Calculated properties

1. NiCN2 [P6_3/mmc]: r2SCAN+rVV10 max. AM spin splitting 0.33 eV, average altermagnetic spin splitting 0.049 eV, energy gain of the most stable altermagnetic configuration over the lowest non-altermagnetic one 8.1 meV per magnetic atom
2. FeLi2KF6 [I4mm]: r2SCAN+U formation energy from the elements -2.91 eV per atom